Simulation summary

Al6PAs5 (Cm)
functional: GFN1-xTB (tight binding)
bulk modulus B: 68 GPa

IrAl (Pm-3m), cell parameters taken from CoAl
functional: PBE
bulk modulus B: 470 GPa

AuCr2GaO4 (C2/m)
functional: MACE-MPA-0 (machine-learned potential)
remark: not the ground state
bulk modulus B: 105 GPa

Si2CO6 (C2)
functional: PBEsol
bulk modulus B: 80 GPa

B1 cesium fluoride
functional: LDA
bulk modulus B: 34 GPa
measured: bulk modulus 23.89 GPa (NaCl structure, 298 K, from single-crystal elastic constants)

Nb2Ta2CN3 (Cmmm)
functional: PET-MAD-S 1.6 (machine-learned potential)
bulk modulus B: 285 GPa

cubic PbTiO3 (Pm-3m)
functional: LDA
bulk modulus B: 205 GPa
measured: PbTiO3 (tetragonal perovskite, P4mm): bulk modulus 88 GPa (single crystal, Brillouin light scattering)

zinc-blende GaN (F-43m)
functional: optB88-vdW
bulk modulus B: 170 GPa
measured: GaN (hexagonal, P63mc): bulk modulus 188 GPa

rhodium
functional: PBEsol
bulk modulus B: 296 GPa
measured: bulk modulus 280 GPa (fcc, 298 K, annealed)

cubic lithium bismuthide (Fm-3m)
functional: SevenNet-0 (machine-learned potential)
bulk modulus B: 29 GPa

strontium titanate (R3m)
functional: PBE
bulk modulus B: 129 GPa
measured: SrTiO3 (perovskite, Pm-3m): bulk modulus 174 GPa (isotropic aggregate)

NbSiC2 (Cm)
functional: SevenNet-0 (machine-learned potential)
bulk modulus B: 200 GPa

rock-salt VC (Fm-3m)
functional: LDA
bulk modulus B: 348 GPa

Sn2Si3C4Ge (Cm)
functional: SevenNet-l3i5 (machine-learned potential)
bulk modulus B: 142 GPa

HfGeN2 (P4/mmm)
functional: PBE
bulk modulus B: 189 GPa

LaNiIn2 (Cmmm)
functional: PET-OMat-S (machine-learned potential)
bulk modulus B: 69 GPa